Simulation summary

When a 6-atom antimony nucleus on the surface of monolayer MoSe2 (lowest form found, unreacted with the surface) is calculated with r²SCAN+rVV10 (remark: this method missed its lab check), the energy released per atom when isolated adatoms aggregate into the cluster (positive if exothermic) is 2.10 eV, the E_(N−1) + E_1 − E_N (adsorbed clusters and isolated adatom) is 2.55 eV, the E_b/n relative to isolated gas-phase atoms (positive = bound) is 2.37 eV, the energy cost of dividing into two surface-bound clusters with 4 and 2 atoms is 1.35 eV and the energy cost of dividing into two surface-bound clusters with 3 and 3 atoms is 2.51 eV.
When Co_2 supported on Ge(100)(2×1)-H, two H per dimer (one on each dimer atom) (lowest form found, including any reaction with the surface) is calculated with r²SCAN+rVV10 (remark: this method missed its lab check; an atom lies within the surface; includes the cost of raising sunken adatoms to the surface; it reacts with the surface, and a lower structure may well be missing), the energy released per atom when isolated adatoms aggregate into the cluster (positive if exothermic) is 0.52 eV.
We ran rev-vdW-DF2 on Sb 6-mer on clean Si(100) reconstructed p(2×2) with buckled dimers (lowest form found, unreacted with the surface) (remark: the same calculation in r2SCAN+rVV10 missed its lab check; the intact adatom is only metastable) and found that its energy released per atom when isolated adatoms aggregate into the cluster (positive if exothermic) is 0.62 eV and its E_(N−1) + E_1 − E_N (adsorbed clusters and isolated adatom) is 1.48 eV.
We ran DFT-PBEsol on a cluster of 4 Zn atoms on a 4H-SiC(0001) surface whose top-layer Si atoms are each terminated by a single H (lowest form found, unreacted with the surface) (remark: the same calculation in r2SCAN+rVV10 missed its lab check; a larger cell may hold a lower, longer shape) and found that its energy released per atom when isolated adatoms aggregate into the cluster (positive if exothermic) is 0.38 eV, its E_(N−1) + E_1 − E_N (adsorbed clusters and isolated adatom) is 0.79 eV, its per-atom energy with the bulk metal as zero is 1.16 eV, its E_b/n relative to isolated gas-phase atoms (positive = bound) is 0.42 eV and its energy cost of dividing into two surface-bound clusters with 2 and 2 atoms is 1.17 eV.
When a supported 5-atom Ni cluster on hydroxylated m-HfO2(-111) bearing 2.3 terminal and 2.3 bridging OH groups per square nanometre (lowest form found, unreacted with the surface) is calculated with rev-vdW-DF2 (remark: the same calculation in r2SCAN+rVV10 missed its lab check), the energy released per atom when isolated adatoms aggregate into the cluster (positive if exothermic) is 0.28 eV, the E_(N−1) + E_1 − E_N (adsorbed clusters and isolated adatom) is 0.43 eV and the per-atom energy with the bulk metal as zero is 1.61 eV.
When 5-atom manganese cluster on the (111) surface of iridium (lowest form found, unreacted with the surface) is calculated with r²SCAN+rVV10 (remark: this method missed its lab check), the energy released per atom when isolated adatoms aggregate into the cluster (positive if exothermic) is 0.04 eV, the E_(N−1) + E_1 − E_N (adsorbed clusters and isolated adatom) is 0.17 eV, the E_b/n relative to isolated gas-phase atoms (positive = bound) is 3.99 eV and the energy cost of dividing into two surface-bound clusters with 3 and 2 atoms is 0.17 eV.
We ran DFT-PBEsol on Bi_4 cluster on the clean TiC(100) surface (lowest form found, unreacted with the surface) (remark: the same calculation in r2SCAN+rVV10 missed its lab check) and found that its energy released per atom when isolated adatoms aggregate into the cluster (positive if exothermic) is 0.57 eV, its E_(N−1) + E_1 − E_N (adsorbed clusters and isolated adatom) is 0.72 eV, its E_b/n relative to isolated gas-phase atoms (positive = bound) is 3.22 eV and its energy cost of dividing into two surface-bound clusters with 2 and 2 atoms is 0.19 eV.
When a 6-atom Sn cluster on the clean TiSi2 (C54) (001) surface (lowest form found, unreacted with the surface) is calculated with r²SCAN+rVV10 (remark: this method missed its lab check; the thin slab distorts; the surface is metastable, as it has a lower form), the energy released per atom when isolated adatoms aggregate into the cluster (positive if exothermic) is -0.11 eV, the E_b/n relative to isolated gas-phase atoms (positive = bound) is 4.00 eV and the energy cost of dividing into two surface-bound clusters with 4 and 2 atoms is 0.03 eV.
When a 4-atom Mg cluster on the β-Si3N4(10-10) surface with NH2 and NH groups at 4.5 and 4.5 per nm², respectively (lowest form found, unreacted with the surface) is calculated with DFT-PBEsol (remark: the same calculation in r2SCAN+rVV10 missed its lab check; may include a change of the surface itself; a cluster changed between flat and heaped in this method; the flat form isn't level), the energy released per atom when isolated adatoms aggregate into the cluster (positive if exothermic) is 0.54 eV, the E_(N−1) + E_1 − E_N (adsorbed clusters and isolated adatom) is 1.04 eV, the per-atom energy with the bulk metal as zero is 0.92 eV, the E_b/n relative to isolated gas-phase atoms (positive = bound) is 0.80 eV and the energy cost of dividing into two surface-bound clusters with 2 and 2 atoms is 1.58 eV.
When a 5-atom Pd cluster on a free monolayer of MoS2, with one top S in 16 missing (lowest form found, unreacted with the surface) is calculated with r²SCAN+rVV10 (remark: this method missed its lab check; each separated part has a vacancy of its own), the energy released per atom when isolated adatoms aggregate into the cluster (positive if exothermic) is -1.25 eV, the E_(N−1) + E_1 − E_N (adsorbed clusters and isolated adatom) is -1.44 eV and the energy cost of dividing into two surface-bound clusters with 3 and 2 atoms is -0.95 eV.
We ran DFT-PBEsol on a 5-atom Sb cluster on Ru(0001), with a quarter layer of O in hcp hollows (2×2) (lowest form found, unreacted with the surface) (remark: the same calculation in r2SCAN+rVV10 missed its lab check) and found that its energy released per atom when isolated adatoms aggregate into the cluster (positive if exothermic) is -0.21 eV, its E_(N−1) + E_1 − E_N (adsorbed clusters and isolated adatom) is -0.14 eV and its E_b/n relative to isolated gas-phase atoms (positive = bound) is 4.18 eV.
When an adsorbed 4-atom Rh cluster on the clean hexagonal La2O3 (0001) facet (lowest form found, unreacted with the surface) is calculated with rev-vdW-DF2 (remark: the same calculation in r2SCAN+rVV10 missed its lab check), the energy released per atom when isolated adatoms aggregate into the cluster (positive if exothermic) is 1.22 eV, the E_(N−1) + E_1 − E_N (adsorbed clusters and isolated adatom) is 2.34 eV, the per-atom energy with the bulk metal as zero is 2.21 eV, the E_b/n relative to isolated gas-phase atoms (positive = bound) is 3.90 eV and the energy cost of dividing into two surface-bound clusters with 2 and 2 atoms is 2.80 eV.
We ran r²SCAN+rVV10 on Au_5 supported on the 0.5 ML (2×1) phase of O chemisorbed in the threefold hollows of W(110) (lowest form found, unreacted with the surface) (remark: this method missed its lab check; a larger cell may hold a lower, longer shape) and found that its energy released per atom when isolated adatoms aggregate into the cluster (positive if exothermic) is -0.08 eV, its E_(N−1) + E_1 − E_N (adsorbed clusters and isolated adatom) is -0.34 eV, its per-atom energy with the bulk metal as zero is 0.41 eV, its E_b/n relative to isolated gas-phase atoms (positive = bound) is 3.41 eV and its energy cost of dividing into two surface-bound clusters with 3 and 2 atoms is -1.01 eV.
When Fe_5 on NH-terminated TiN(111), NH filling every site of the next N layer (lowest form found, unreacted with the surface) is calculated with r²SCAN+rVV10 (remark: this method missed its lab check; rests on an intact structure that is metastable against reacting with the surface; its magnetic state differs between methods; an idealized termination), the energy released per atom when isolated adatoms aggregate into the cluster (positive if exothermic) is 0.11 eV, the E_(N−1) + E_1 − E_N (adsorbed clusters and isolated adatom) is -0.22 eV, the per-atom energy with the bulk metal as zero is 1.90 eV, the E_b/n relative to isolated gas-phase atoms (positive = bound) is 2.98 eV and the energy cost of dividing into two surface-bound clusters with 3 and 2 atoms is 0.05 eV.
When a cluster of 6 tungsten atoms on the otherwise adsorbate-free (110) face of rutile TiO2 (lowest form found, unreacted with the surface) is calculated with r²SCAN+rVV10 (remark: this method missed its lab check; rests on an intact structure that is metastable against reacting with the surface; depends on the slab's thickness), the energy released per atom when isolated adatoms aggregate into the cluster (positive if exothermic) is 1.96 eV, the energy cost of dividing into two surface-bound clusters with 4 and 2 atoms is 3.62 eV and the energy cost of dividing into two surface-bound clusters with 3 and 3 atoms is 4.79 eV.
We ran r²SCAN+rVV10 on 5-atom bismuth cluster on the (111) surface of rhodium (lowest form found, unreacted with the surface) (remark: this method missed its lab check; a larger cell may hold a lower, longer shape; the program warned about an electronic state; the slab's magnetism may be an artefact) and found that its energy released per atom when isolated adatoms aggregate into the cluster (positive if exothermic) is -0.05 eV, its E_(N−1) + E_1 − E_N (adsorbed clusters and isolated adatom) is -0.18 eV and its E_b/n relative to isolated gas-phase atoms (positive = bound) is 4.29 eV.
When a 3-atom zinc nucleus on the surface of monolayer WS2 (lowest form found, unreacted with the surface) is calculated with rev-vdW-DF2 (remark: the same calculation in r2SCAN+rVV10 missed its lab check), the energy released per atom when isolated adatoms aggregate into the cluster (positive if exothermic) is 0.12 eV, the E_(N−1) + E_1 − E_N (adsorbed clusters and isolated adatom) is 0.27 eV, the per-atom energy with the bulk metal as zero is 0.84 eV and the E_b/n relative to isolated gas-phase atoms (positive = bound) is 0.27 eV.
We ran DFT-PBEsol on a 2-atom Mo cluster on bare GaN(10-10) (lowest form found, unreacted with the surface) (remark: the same calculation in r2SCAN+rVV10 missed its lab check; the intact adatom is only metastable) and found that its energy released per atom when isolated adatoms aggregate into the cluster (positive if exothermic) is 1.21 eV and its E_(N−1) + E_1 − E_N (adsorbed clusters and isolated adatom) is 2.42 eV.
We ran r²SCAN+rVV10 on 6-atom palladium cluster on the (111) surface of aluminum (lowest form found, unreacted with the surface) (remark: this method missed its lab check; a larger cell may hold a lower, longer shape; rests on an intact structure that is metastable against reacting with the surface) and found that its energy released per atom when isolated adatoms aggregate into the cluster (positive if exothermic) is 0.24 eV, its E_(N−1) + E_1 − E_N (adsorbed clusters and isolated adatom) is 0.36 eV, its E_b/n relative to isolated gas-phase atoms (positive = bound) is 4.83 eV, its energy cost of dividing into two surface-bound clusters with 4 and 2 atoms is 0.51 eV and its energy cost of dividing into two surface-bound clusters with 3 and 3 atoms is 0.51 eV.
We ran HSE06+D3(BJ)//r²SCAN+rVV10 on a 2-atom Nb cluster on bare InP(110) (lowest form found, including any reaction with the surface) (remark: the same calculation in r2SCAN+rVV10 missed its lab check; may include a change of the surface itself; an atom lies within the surface; the lowest form lies wholly beneath the top layer; it reacts with the surface, and a lower structure may well be missing) and found that its energy released per atom when isolated adatoms aggregate into the cluster (positive if exothermic) is 0.43 eV.
We ran rev-vdW-DF2 on a 3-atom Al cluster on monolayer MoTe2 (lowest form found, unreacted with the surface) (remark: the same calculation in r2SCAN+rVV10 missed its lab check) and found that its energy released per atom when isolated adatoms aggregate into the cluster (positive if exothermic) is 0.42 eV, its E_(N−1) + E_1 − E_N (adsorbed clusters and isolated adatom) is 0.81 eV, its per-atom energy with the bulk metal as zero is 1.60 eV and its E_b/n relative to isolated gas-phase atoms (positive = bound) is 1.75 eV.
We ran DFT-PBEsol on 4-atom indium cluster on the (111) surface of silver (lowest form found, unreacted with the surface) (remark: the same calculation in r2SCAN+rVV10 missed its lab check; a larger cell may hold a lower, longer shape) and found that its energy released per atom when isolated adatoms aggregate into the cluster (positive if exothermic) is 0.23 eV, its E_(N−1) + E_1 − E_N (adsorbed clusters and isolated adatom) is 0.40 eV, its E_b/n relative to isolated gas-phase atoms (positive = bound) is 2.75 eV and its energy cost of dividing into two surface-bound clusters with 2 and 2 atoms is 0.53 eV.
When Nb_3 cluster on the clean NiAl(110) surface (lowest form found, unreacted with the surface) is calculated with RPBE (remark: the same calculation in r2SCAN+rVV10 missed its lab check), the energy released per atom when isolated adatoms aggregate into the cluster (positive if exothermic) is 1.04 eV, the E_(N−1) + E_1 − E_N (adsorbed clusters and isolated adatom) is 1.74 eV, the per-atom energy with the bulk metal as zero is 1.43 eV and the E_b/n relative to isolated gas-phase atoms (positive = bound) is 4.96 eV.
We ran r²SCAN+rVV10 on a supported W_6 cluster on a graphene sheet (lowest form found, unreacted with the surface) (remark: this method missed its lab check) and found that its energy released per atom when isolated adatoms aggregate into the cluster (positive if exothermic) is 4.10 eV, its E_(N−1) + E_1 − E_N (adsorbed clusters and isolated adatom) is 5.82 eV, its per-atom energy with the bulk metal as zero is 3.67 eV, its E_b/n relative to isolated gas-phase atoms (positive = bound) is 4.68 eV, its energy cost of dividing into two surface-bound clusters with 4 and 2 atoms is 7.15 eV and its energy cost of dividing into two surface-bound clusters with 3 and 3 atoms is 8.00 eV.